compound	symmetry	system	method	remark	net spin moment [μ_B/atom]	lab value
sodium barium iron oxide NaBa₂Fe₃O₆	#69	-	PBE+U	-	0.00	-
Mn2PAs	P-6m2	-	PBE	-	1.23	-
LiBaMnF6	Cc	-	PBE+U	-	0.44	-
CuH₄CoO₄	#2	-	LDA+U	-	0.40	-
CoMn	R-3m	-	revPBE	doubtful	0.55	-
cadmium manganese selenide CdMnSe₂	#8	uniaxial ε_[001] = +2.25%, ε⊥ = 0	PBE0	-	0.00	-
rhodochrosite (MnCO₃)	#167	-	B3LYP	-	0.00	-
manganese palladium antimonide MnPd₂Sb	#123	↑↓↑↓ spin stacking of (110) planes	PW91	-	0.00	MnPd2Sb (L2_1 Heusler, Fm-3m): saturation moment per atom 1.1 μB
CoAg intermetallic	#123	fixed CoPt cell	PBEsol	-	0.83	-
sodium lanthanum vanadium oxide NaLaVO₄	#107	-	LDA	-	0.11	-
orthorhombic LaVO₃	-	ε_biax = -0.5% in the (001) plane	PBE	-	0.40	-
V2SnO6	R3m	-	r2SCAN	-	0.00	-